First-principles data

rev-vdW-DF2 with HSE06 band edges predicts that interstitial argon (Ar<sub>i</sub>) in wurtzite CdSe (with the pure elements as reservoirs) (remark: a lower state may be missing; not checked against measurements) has an E<sub>form</sub> (E<sub>F</sub> at midgap) of 1.71 eV and a ground-state defect charge for E<sub>F</sub> − E<sub>V</sub> = E<sub>g</sub>/2 of 0.00 e.
rev-vdW-DF2 with HSE06 band edges gives interstitial Pt in InAl3P4 (space group P-43m) (an ordered alloy, with the pure elements as reservoirs) (remark: a lower state may be missing; not checked against measurements) an E<sub>form</sub> (E<sub>F</sub> at midgap) of 1.51 eV and a ground-state defect charge for E<sub>F</sub> − E<sub>V</sub> = E<sub>g</sub>/2 of 0.00 e.
HSE predicts that interstitial magnesium (Mg<sub>i</sub>) in BiSbTe<sub>3</sub> (space group P2/m) (an ordered alloy, with the pure elements as reservoirs) (remark: an unsure finite-size correction; a lower state may be missing; not checked against measurements) has an E<sub>form</sub> (E<sub>F</sub> at midgap) of -0.93 eV, a ground-state defect charge for E<sub>F</sub> − E<sub>V</sub> = E<sub>g</sub>/2 of 2 e and a defect formation energy ΔH<sub>D</sub>,q (q = +2, E<sub>F</sub> = E<sub>V</sub>) of -1.56 eV.
r2SCAN with HSE06 band edges gives a cerium atom occupying a titanium lattice site (Ce<sub>Ti</sub>) in tetragonal PbTiO<sub>3</sub> (with the pure elements as reservoirs) (remark: not checked against measurements) an E<sub>form</sub> (E<sub>F</sub> at midgap) of 0.45 eV and a ground-state defect charge for E<sub>F</sub> − E<sub>V</sub> = E<sub>g</sub>/2 of 0.00 e.
HSE gives interstitial Au in galena (PbS) (space group Fm-3m) (with the pure elements as reservoirs) (remark: a lower state may be missing; not checked against measurements) an E<sub>form</sub> (E<sub>F</sub> at midgap) of 1.55 eV, a ground-state defect charge for E<sub>F</sub> − E<sub>V</sub> = E<sub>g</sub>/2 of 1 e and a defect formation energy ΔH<sub>D</sub>,q (q = +1, E<sub>F</sub> = E<sub>V</sub>) of 1.15 eV.
HSE gives interstitial palladium (Pd<sub>i</sub>) in rhombohedral BaTiO<sub>3</sub> (space group R3m) (with the pure elements as reservoirs) (remark: a lower state may be missing; a hybrid suits this metal reservoir poorly; not checked against measurements) an E<sub>form</sub> (E<sub>F</sub> at midgap) of 3.30 eV, a ground-state defect charge for E<sub>F</sub> − E<sub>V</sub> = E<sub>g</sub>/2 of 2 e, a defect formation energy ΔH<sub>D</sub>,q (q = +4, E<sub>F</sub> = E<sub>V</sub>) of -1.39 eV, a defect formation energy ΔH<sub>D</sub>,q (q = +3, E<sub>F</sub> = E<sub>V</sub>) of -1.14 eV, a defect formation energy ΔH<sub>D</sub>,q (q = +2, E<sub>F</sub> = E<sub>V</sub>) of -0.86 eV and a defect formation energy ΔH<sub>D</sub>,q (q = 0, E<sub>F</sub> = E<sub>V</sub>) of 5.32 eV.
r2SCAN with HSE06 band edges predicts that a chromium atom occupying a zinc lattice site (Cr<sub>Zn</sub>) in magnesium zinc selenide (MgZn<sub>7</sub>Se<sub>8</sub>) (space group F-43m) (an ordered alloy, on the 4b site with 4 Se neighbours at a mean 2.47 Å, with the pure elements as reservoirs) (remark: not checked against measurements) has an E<sub>form</sub> (E<sub>F</sub> at midgap) of 1.09 eV and a ground-state defect charge for E<sub>F</sub> − E<sub>V</sub> = E<sub>g</sub>/2 of 0.00 e.
r2SCAN+rVV10 with HSE06 band edges predicts that a vanadium atom occupying a magnesium lattice site in magnesium cadmium telluride (Mg<sub>3</sub>CdTe<sub>4</sub>) (space group P-43m) (an ordered alloy, with the pure elements as reservoirs) (remark: not checked against measurements) has an E<sub>form</sub> (E<sub>F</sub> at midgap) of 1.93 eV and a ground-state defect charge for E<sub>F</sub> − E<sub>V</sub> = E<sub>g</sub>/2 of 0.00 e.
HSE predicts that interstitial platinum (Pt<sub>i</sub>) in cubic Sc<sub>2</sub>O<sub>3</sub> (with the pure elements as reservoirs) (remark: a lower state may be missing; a hybrid suits this metal reservoir poorly; not checked against measurements) has an E<sub>form</sub> (E<sub>F</sub> at midgap) of 5.45 eV, a ground-state defect charge for E<sub>F</sub> − E<sub>V</sub> = E<sub>g</sub>/2 of 0.00 e, a defect formation energy ΔH<sub>D</sub>,q (q = +4, E<sub>F</sub> = E<sub>V</sub>) of -3.66 eV, a defect formation energy ΔH<sub>D</sub>,q (q = +2, E<sub>F</sub> = E<sub>V</sub>) of 0.00 eV and a defect formation energy ΔH<sub>D</sub>,q (q = 0, E<sub>F</sub> = E<sub>V</sub>) of 5.45 eV.
rev-vdW-DF2 with HSE06 band edges predicts that a potassium atom occupying a gallium lattice site (K<sub>Ga</sub>) in gallium aluminum arsenide (Ga<sub>7</sub>AlAs<sub>8</sub>) (space group F-43m) (an ordered alloy, on the 24g site with 4 As neighbours at a mean 2.46 Å, with the pure elements as reservoirs) (remark: not converged with the cell's size; not checked against measurements) has an E<sub>form</sub> (E<sub>F</sub> at midgap) of 2.90 eV and a ground-state defect charge for E<sub>F</sub> − E<sub>V</sub> = E<sub>g</sub>/2 of -1 e.
HSE predicts that a bismuth atom occupying an arsenic lattice site (Bi<sub>As</sub>) in α-As<sub>2</sub>Te<sub>3</sub> (space group C2/m) (on the 4i site with 3 Te neighbours at a mean 2.67 Å, with the pure elements as reservoirs) (remark: not checked against measurements) has an E<sub>form</sub> (E<sub>F</sub> at midgap) of -0.52 eV, a ground-state defect charge for E<sub>F</sub> − E<sub>V</sub> = E<sub>g</sub>/2 of 0.00 e and a defect formation energy ΔH<sub>D</sub>,q (q = 0, E<sub>F</sub> = E<sub>V</sub>) of -0.52 eV.
HSE predicts that a zinc atom occupying a lead lattice site (Zn<sub>Pb</sub>) in rock-salt PbSe (with the pure elements as reservoirs) (remark: not checked against measurements) has an E<sub>form</sub> (E<sub>F</sub> at midgap) of 0.32 eV, a ground-state defect charge for E<sub>F</sub> − E<sub>V</sub> = E<sub>g</sub>/2 of 0.00 e and a defect formation energy ΔH<sub>D</sub>,q (q = 0, E<sub>F</sub> = E<sub>V</sub>) of 0.32 eV.